First-principles data

Task: estimate the DFT-HSE06 result for MgCd2Zn2S5 (Imm2, no. 44).
Answer: calculated smallest valence-to-conduction band gap at the same k-point 2.749 eV

Task: estimate the N12 result for a sheet of RhSbSe4 (C2/m) (1 layer).
Answer: calculated smallest valence-to-conduction band gap at the same k-point 0.967 eV